Calculated properties

PBEsol gives Al3Sc in Pm-3m (L1_2 structure, at 2 GPa hydrostatic tension, uniaxial tension along [111], other stresses relaxed, stress and strain measured from the hydrostatically stretched state) a σ_true (tension, ε = 1%) of 1.66 GPa, a σ_true (tension, ε = 2.5%) of 3.88 GPa, a σ_true (tension, ε = 5%) of 6.93 GPa, a σ_true (tension, ε = 7.5%) of 9.33 GPa, a σ_true (tension, ε = 10%) of 11.3 GPa and a σ_true (tension, ε = 12.5%) of 12.7 GPa.
RPBE predicts that Ti5Si3 in P6_3/mcm (Mn5Si3-type, uniaxial tension along [2-1-10], other stress components relaxed) has a σ_true (tension, ε = 22.5%) of 24.2 GPa.
PBEsol gives InAs in F-43m (under uniaxial strain perpendicular to (110), in-plane lattice parameters fixed) a σ_true (tension, ε = 18%) of 10.3 GPa, a σ_true (tension, ε = 21%) of 10.9 GPa, a σ_true (tension, ε = 24%) of 11.1 GPa, a σ_true (tension, ε = 27%) of 11.1 GPa, a σ_true (tension, ε = 30%) of 10.9 GPa and a σ_true (tension, ε = 33%) of 10.5 GPa.
RPBE predicts that BAs in F-43m (uniaxial tension along [100] superimposed on a constant hydrostatic pressure of 8 GPa, other stress components relaxed, stress and strain relative to the hydrostatic state) has a σ_true (tension, ε = 1%) of 2.61 GPa, a σ_true (tension, ε = 2.5%) of 6.53 GPa, a σ_true (tension, ε = 5%) of 13.1 GPa, a σ_true (tension, ε = 7.5%) of 19.5 GPa, a σ_true (tension, ε = 10%) of 25.8 GPa and a σ_true (tension, ε = 12.5%) of 31.7 GPa.